When CsAlTiO4 in Pna2_1 is calculated with r2SCAN+rVV10, the bulk modulus is 39 GPa.